Calculated properties

Crystal, Space group, Case, Functional, Remark, Result
MoN, "Pnma, #62", "migration of the bromine interstitial, Br substituting for N and displacing it when at rest, top saddle along the 3D diffusion path, Br bonded to 6 N and 4 Mo, host N/Mo shifted off ideal lattice positions", r²SCAN, -, Bader charge on Br -0.27 e; Bader atomic volume of bromine 14.6 Å^3
non-crystalline In-Ga oxide of metal composition In:Ga = 1:1, -, "Ga atom (bonded to 4 O; to 5 O without the defect; 3.31 Å from the defect) at an O vacancy with one H 2.1 Å away (charge -1; as H on metal; the missing O was bonded to 3 Ga; the metals nearest to the vacant site are Ga at 1.7 Å, In at 1.7 Å, Ga at 2.7 Å, Ga at 3.3 Å and Ga at 3.4 Å)", r²SCAN, "not checked against measurements; a learned potential made the glass; metals trap two of the electrons, and in HSE06 such forms are almost never as stable as charge +1; includes a lasting rearrangement of the glass; without the cell's charged background, about 0.2 eV higher per unit of positive charge; with the core hole its sign may differ", initial-state Ga 1s core-level binding energy shift relative to the Ga average in the defect-free film 0.21 eV; initial-state Ga 1s core-level shift (CLS) from the same atom's binding energy in the pristine structure 0.23 eV
non-crystalline In-Zn oxide of metal composition In:Zn = 1:1, -, "O atom (bonded to 3 In and 1 Zn at 2.02 to 2.39 Å), sample 7, generated by quenching, no defect introduced", LAK on r2SCAN geometries, such values missed their lab check; a learned potential made the glass, ¹⁷O quadrupole coupling C_Q (eQV_zz/h) -2.30 MHz
MgO, -, "pair made of substitutional boron on the magnesium site and substitutional scandium on the magnesium site, defect charge of 0", r²SCAN, such values missed their lab check, O 1s EB(defective) − EB(pristine) in the initial-state picture for an atom 1.8 Å from the defect centre -0.62 eV; O 1s EB(defective) − EB(pristine) in the initial-state picture for an atom 2.0 Å from the defect centre -0.73 eV; O 1s EB(defective) − EB(pristine) in the initial-state picture for an atom 2.3 Å from the defect centre 1.26 eV; O 1s EB(defective) − EB(pristine) in the initial-state picture for an atom 2.4 Å from the defect centre 0.53 eV; O 1s EB(defective) − EB(pristine) in the initial-state picture for an atom 2.6 Å from the defect centre 1.12 eV; O 1s EB(defective) − EB(pristine) in the initial-state picture for an atom 2.9 Å from the defect centre -0.86 eV
bare monoclinic HfO2(001), -, "F atom (bonded to 2 Hf of the surface; one of 3 alike) of reacted NF3 (split into N (on O) and 3 × F (on Hf)), coverage 0.95 per nm²", r2SCAN ΔSCF on r2SCAN+rVV10 geometries, "not checked against measurements; the surface is metastable, as it has a lower form; other products may be lower", F 1s binding energy shift relative to F bonded to N in gas-phase NF3 -4.23 eV; initial-state component of the F 1s binding energy shift with respect to F bound to N in gaseous NF3 -2.47 eV; screening contribution to the F 1s binding energy shift with respect to F bound to N in gaseous NF3 -1.76 eV
α-cristobalite SiO2(101) with 4.9 single silanols per nm², -, "band of the Si-O stretch of OH bonded to Si (mixed with the motion of the slab's own bonds; the higher in wavenumber of 2 such; 2 modes per cell) at the reacting site after the step O-SiMe3* + SiH2Cl2 → O-SiH2Cl* + SiMe3Cl (earlier: SiMe3(NMe2) binds at O-H and loses NMe2 as HNMe2), 1.6 nm² cell", r2SCAN+rVV10, not checked against measurements; the product may have lower forms, IIR per cell (E ⊥ surface) 77 km/mol
interface model of monoclinic HfO2(001) on a-SiO2, -, Hf atom (bonded to 6 O at 2.05 to 2.25 Å; 2.2 Å from the defect's centre; 4.1 Å into the monoclinic HfO2 from the interface) at an O vacancy (charge +1; spin moment 1 μB; 5.9 Å into the monoclinic HfO2 from the interface) in a stack, HSE06 ΔSCF, "atoms' shifts narrowly missed their lab check; one small model of the interface; the mean of any spin-split line; includes a move of the unpaired electrons, which photoemission may not show; the frozen core made Hf's shifts 21% too large in test molecules", Hf 4f XPS chemical shift from the mean line inside the monoclinic HfO2 layer of the defect-free stack -0.19 eV
wurtzite Al0.86Sc0.14N(0001) capacitor with W-terminated WN(0001) electrodes under short-circuit boundary conditions, -, "thickness 8 cation layers, zigzag-chain ordering of the minority cation, WN in the NiAs structure strained to the film's in-plane lattice, single domain, abrupt interfaces", r2SCAN+rVV10, not checked against measurements, "minimum in-plane principal strain applied to the electrode to match the film (positive for tension) -1.3 %; electrode ε1 (higher principal value, matched to film, tensile +) -1.0 %"
W–O bond cleavage in WO2(OH)-OWO2OH (a cluster model of WO3) by F⁻ in aqueous solution, -, "2 extra explicit H2O, [etchant] = 1 M, incoming ligand coordinates to the metal first", r2SCAN-D4/SMD//B3LYP-D4, "this method missed its lab check; the change with temperature is unreliable; the metal has fewer neighbors than in many solids, so may react far more easily than its film; the metal may hold too few waters; ωB97M-V's barriers on metals are below measured ones; forms with a further bridge, which can be much lower, were left out", "log10 k (Eyring, per bond, k in s⁻¹, 80 °C, 1 M etchant) 8.4"
the gas-phase dissociative electron attachment e⁻ + Nb(iPr)Cl4 → Nb(iPr)Cl3 + Cl⁻, -, -, B2GP-PLYP-D3(BJ)//ωB97X-D3(BJ), not checked against measurements, thermodynamic threshold energy at 0 K -0.25 eV
NbAl3, "I4/mmm, #139", "D0₂₂, ideal tension in [101], relaxed transverse and shear stresses", RPBE, -, true tensile stress at 1% strain 2.32 GPa; true tensile stress at 2.5% strain 5.50 GPa; true tensile stress at 5% strain 10.0 GPa; true tensile stress at 7.5% strain 13.6 GPa; true tensile stress at 10% strain 16.3 GPa; true tensile stress at 12.5% strain 18.1 GPa
"fluorinated rutile GeO2(110) with 5.6 terminal F/nm² and 5.6 bridging F/nm², plus 0.9 adsorbed HF/nm²", -, "removal of one surface atom as GeF4(g), 1.07 nm² supercell", rev-vdW-DF2//r2SCAN+rVV10, not checked against measurements; an upper bound; sensitive to the slab's thickness, "removal energy at the easiest site found, with any ligands taken from the surface 2.27 eV"